DFT results

(Ga, Sb) co-doped anatase TiO$_{2}$ (2 Ga_Ti + 2 Sb_Ti in 8 f.u.) (lowest arrangement found, stress-free, space group P2, the ideal anatase cell's axes a ≤ b, single domain at 0 K and fixed strain) was studied in r2SCAN+rVV10 with PBEsol's Born charges and ε∞ (remark: this method missed its lab check), where its lowest principal static permittivity equals 13.8, its middle principal static permittivity equals 18.6 and its highest principal static permittivity equals 26.6.
Within rev-vdW-DF2, a single substitutional Si impurity in the surface plane of Cu(110) is found to have a height of Si above the clean surface's top atoms of -0.02 Å, a displacement of Si from the lattice site of 0.02 Å, a distance from Si to the nearest Cu of 2.46 Å, a Bader charge of Si of 0.11 e and a largest displacement of a host atom of 0.07 Å.
Within harmonic transition-state theory on optB88-vdW//rev-vdW-DF2, the reaction ScCpCl* → Sc(Cp)* + Cl* on Al/Sc-terminated Al3Sc(111) (remark: the same calculation in rev-vdW-DF2 missed its lab check on barriers; the saddle has no imaginary mode on a rigid slab) is found to have a log10 of the forward rate constant in s⁻¹ (200 °C) of 4.4, a log10 of the forward rate constant in s⁻¹ (300 °C) of 5.8, a log10 of the forward rate constant in s⁻¹ (400 °C) of 6.8 and a log10 of the backward rate constant in s⁻¹ (300 °C, per site at unit coverages) of 12.2.
The reaction [C5H7O2]* + MoCl5 → Cl* + [C5H7O2]MoCl4* at a full inhibitor layer of acetylacetone (enol) (bound by Hacac → C5H7O2* + ½ H2; 2.7 per nm²) on bare W(110) (1.48 nm² cell) was studied in r2SCAN+rVV10 (remark: not checked against measurements; a lower path may exist; the top may be a constrained point on the way into the layer), where its transition-state energy (relative to the separated reactants) equals -0.98 eV.
Within PBEsol on r2SCAN geometries, an excess Cu atom dissolved in OSG (SiCOH) with 1 methyl : 3 Si (Fermi level at mid-gap) (remark: not checked against measurements; the glass is a bond-switching model) is found to have a most stable charge state of 1 e.
Within r2SCAN+rVV10, a Ti atom (in Cl2Ti; bonded to 2 Cl, and to 2 O and Mo of the surface) of reacted TiCl4 (split into Cl2Ti (on Mo and O) and 2 × Cl (on Mo)) on Mo(110)-(2×1)-O (θ = 1/2, 3-fold hollow sites) (coverage 0.89 per nm²) (remark: other products may be lower) is found to have a shortest bond length Ti-Cl of 2.21 Å, a longest bond length Ti-Cl of 2.33 Å, a shortest bond length Ti-O (to the surface) of 1.78 Å, a longest bond length Ti-O (to the surface) of 1.93 Å, a bond length Ti-Mo (to the surface) of 3.13 Å and a height above the adsorbate-free surface's top heavy atom of 1.3 Å.
Within r2SCAN on r2SCAN+rVV10 geometries, Y in place of Hf at the 180° domain wall on (010) in polar orthorhombic (Pca21) HfO2 (with the tetragonal pattern reversed and the polar layers in register, which is locally Pbca, at +1% biaxial strain across the polar axis, charge -1, defect at (0, 0, 0) of the non-polar parent's cell, one defect per 53 Å² of wall) (remark: not checked against measurements; uncorrected for its images' field, which can attract the wall) is found to have a binding energy to the wall (positive if they attract) of 0.053 eV and a size of its energy difference between the two domains of 0.000 eV.
One CO molecule in H-free amorphous silicon oxycarbide with 9 at.% C (Si$_{42}$C$_{10}$O$_{64}$ model) was studied in rev-vdW-DF2 on r2SCAN+rVV10 geometries (remark: not checked against measurements; the glass is a bond-switching model; for the intact gas, which may also react with the glass), where its barrier to permeation (highest point of the easiest path through the glass, relative to the free gas, median over 5 cells) equals 0.64 eV and its barrier to diffusion (highest point of the easiest path through the glass, relative to the lowest site, median over 5 cells) equals 0.98 eV.
Within rev-vdW-DF2, CH$_{3}$CCH$_{3}$(ads) → CH$_{3}$CCH$_{2}$(ads) + H(ads) on Si-terminated C54-phase TiSi$_{2}$(111) (remark: not checked against measurements) is found to have a reaction energy (each species adsorbed separately) of -0.27 eV.
Within r2SCAN ΔSCF on r2SCAN+rVV10 geometries, an O atom (bonded to H and C, and to Zn of the surface; donating an H bond to O) of intact adsorbed MeOH on hydroxylated wurtzite ZnO(0001), with 5.6 bridging OH per nm² (coverage 0.92 per nm²) (remark: the slab has an unscreened polarization field; a bond of the surface opens) is found to have a final-state (screening) part of the O 1s shift (relative to the substrate's own line) of 1.50 eV.
Within rev-vdW-DF2, CCH$_{2}$CH$_{2}$CCCHCHC adsorbed on Ir(111) already carrying 5.8 O adatoms per square nanometre (1.03 nm² cell) (remark: this method missed its lab check on clean surfaces; the layer rearranges into a higher form than its reference, and a lower one may exist) is found to have a formation energy (against CH4(g) and H2(g)) of 8.35 eV and a change in adsorption energy from the clean surface (positive if weaker) of 1.62 eV.
Within rev-vdW-DF2, bromine incorporated at one Si lattice site 1.4 Å beneath the NiSi$_{2}$(111) surface (Si-terminated) (Br relaxes off the site) (remark: this method missed its lab check on pure metals; metastable, as the impurity lies over 1 eV lower away from the site) is found to have a substitution energy (Br taken from gaseous HBr minus ½ H2, Si returned to solid Si) of 2.91 eV and a segregation energy (from the like site 4.6 Å deep, negative if this site is favored) of -0.19 eV.
Within LDA + Kubo-Greenwood on PBEsol geometries, randomly located oxygen interstitial defects (O_i) in hexagonal palladium silicide Pd$_{2}$Si (P$\bar{6}$2m) (3.2 per 100 lattice sites, atoms at rest, averaged over directions) (remark: not checked against measurements; part may come from the host's own distortion; many defects may have changed form on relaxing; a cell changed shape, which a film might not allow) is found to have a residual resistivity of 117 μΩ cm and a residual resistivity per defect concentration of 37 μΩ cm per % of sites.
RuCp2 adsorbed on fluorinated monoclinic HfO2(001), with 7.6 bridging F per nm² (coverage 0.95 per nm², intact) was studied in r2SCAN+rVV10 (remark: one of several forms of this termination; the surface is metastable, as it has a lower form), where its deformation energy of the surface equals 0.17 eV, its deformation energy of the adsorbate equals 0.05 eV, its interaction energy of the deformed adsorbate and surface equals -0.98 eV and its nonlocal dispersion term of the adsorption energy equals -0.46 eV.
An O atom (in CH3O2; bonded to C, and to Si of the surface) of reacted HCOOH (turned into CH3O2 (with H from the slab, on Si)) on hydrogen-passivated Si$_{0.5}$Ge$_{0.5}$(100)-2×1 surface (one H on each dimer atom) (coverage 0.82 per nm²) was studied in r2SCAN ΔSCF on r2SCAN+rVV10 geometries (remark: not checked against measurements; one random arrangement of the alloy; other products may be lower), where its core-level O 1s binding-energy shift (relative to O bonded to C in gaseous HCOOH) equals -2.55 eV, its initial-state part of the O 1s shift (relative to O bonded to C in gaseous HCOOH) equals 0.21 eV and its final-state (screening) part of the O 1s shift (relative to O bonded to C in gaseous HCOOH) equals -2.76 eV.
the reaction 2 PtCl2(CO)2(g) + 4 Si2Cl6(g) → Pt2Si(s) + 7 SiCl4(g) + 4 CO(g) was studied in optB88-vdW//rev-vdW-DF2 (remark: this method missed its lab check, putting depositions too far uphill), where its electronic reaction energy equals -2.94 eV, its reaction free energy with each gas at 1 bar (200 °C) equals -6.08 eV, its reaction free energy with each gas at 1 bar (300 °C) equals -6.66 eV and its reaction free energy with each gas at 1 bar (400 °C) equals -7.22 eV.
the elementary step SiH$_{2}$Cl$_{2}$* → SiH$_{2}$Cl* + Cl* on NiSi(111) (Ni/Si termination, Si precoverage 2.6 nm⁻²) (1.16 nm² cell) was studied in harmonic transition-state theory on RPBE//rev-vdW-DF2 (remark: the reactant is unbound in this method, so this means little), where its log10 of the forward rate constant in s⁻¹ (200 °C) equals 2.0, its log10 of the forward rate constant in s⁻¹ (300 °C) equals 3.8 and its log10 of the forward rate constant in s⁻¹ (400 °C) equals 5.0.
A defect pair of a substitutional C impurity at the O site and a missing O atom in α-Al$_{2}$O$_{3}$ (R$\bar{3}$c) (charge +1, spin 1/2, about C1 symmetry, nucleus: Al with 5 O at 1.88 to 2.02 Å and 1 C at 1.99 Å, 1.99 Å from the atom with the most spin) was studied in PBEsol on HSE06 geometries (remark: the isotropic part lacks core polarization), where its isotropic ²⁷Al hyperfine coupling a equals 40.5 MHz and its axial ²⁷Al hyperfine coupling b (A∥ = a + 2b) equals 5.64 MHz.
An O atom (bonded to 2 In and 1 Ga; 2.89 Å from the defect) at interstitial H (charge +1; as a hydroxyl; nearest metals In at 2.5 Å, Ga at 2.5 Å, In at 2.6 Å, Ga at 3.0 Å and Ga at 3.0 Å) in a-In–Ga–Zn–O with cation ratio In:Ga:Zn = 1:2:1 was studied in r2SCAN (remark: such values missed their lab check; a learned potential made the glass; includes a lasting rearrangement of the glass), where its quadrupole coupling C_Q of ¹⁷O equals 5.17 MHz and its field-gradient asymmetry η equals 0.52.
Within harmonic transition-state theory on r2SCAN+rVV10//rev-vdW-DF2, the reaction cyclo[C(CHCH2)CCHCHCH]* → cyclo[C(CH)CCHCHCH]* + CH2* on Si-terminated IrSi(011) (axes b < a < c) (remark: the same calculation in rev-vdW-DF2 missed its lab check on barriers) is found to have a log10 of the forward rate constant in s⁻¹ (200 °C) of -1.7, a log10 of the forward rate constant in s⁻¹ (300 °C) of 1.0, a log10 of the forward rate constant in s⁻¹ (400 °C) of 2.9 and a log10 of the backward rate constant in s⁻¹ (300 °C, per site at unit coverages) of 2.6.
Within B3LYP-D4/C-PCM, the second transition state in the aqueous cleavage of the Si-O bond of Si(OH)3-OTi(OH)3 (a cluster model of a silicate of Ti) by HF with H3O⁺ (3 further explicit waters, etchant at 1 mol/L, its parts already together, associative path; at this point: H transfer) is found to have a Si-O distance (bond to the leaving group) of 1.711 Å and a magnitude of the imaginary frequency of 527 cm-1.
An O atom (bonded to 1 In, 1 Ga and 2 Zn; 2.95 Å from the defect) at interstitial H (charge -1; as a hydroxyl; nearest metals Zn at 2.3 Å, Zn at 2.4 Å, Zn at 2.5 Å, In at 2.5 Å and Zn at 2.7 Å) in a-In–Ga–Zn–O with cation ratio In:Ga:Zn = 2:1:3 was studied in HSE06 on r2SCAN geometries (remark: such values missed their lab check; a learned potential made the glass; it may ionize in a larger cell; metals trap two of the electrons, and in HSE06 such forms are almost never as stable as charge +1; includes a lasting rearrangement of the glass), where its quadrupole coupling C_Q of ¹⁷O equals -1.89 MHz.
an O vacancy near the interface of SiO$_{2}$ on the polar faces of GaN (0.7 Å into the amorphous SiO2 from interface 1, the Ga face, (0001), of GaN against SiO2, total charge 0, reaction: the O vacancy + H2 → 2 H on its cations) was studied in r2SCAN+rVV10 + transition-state theory with a kT/h prefactor (remark: one path at one site in one model; not checked against measurements), where its log10 of the zero-point-corrected forward rate per second (at 125 °C) equals 8.8, its log10 of the zero-point-corrected forward rate per second (at 400 °C) equals 10.7, its log10 of the zero-point-corrected reverse rate per second (at 125 °C) equals -7.5 and its log10 of the zero-point-corrected reverse rate per second (at 400 °C) equals 1.1.
a Ga dangling bond (backed by three N) with Si in place of the Ga near the interface of Al2O3 on Al0.25Ga0.75N(0001) (0.8 Å into the Al0.25Ga0.75N from interface 1, the Ga face, (0001), of Al0.25Ga0.75N against Al2O3) was studied in HISS (remark: one site in one model; shallow levels aren't counted; the defect moves or rebonds away from this site; its depth differs with its charge), where its stable charge with the Fermi level at the VBM of Al0.25Ga0.75N equals 2 e and its stable charge with the Fermi level at the CBM of Al0.25Ga0.75N equals 0.00 e.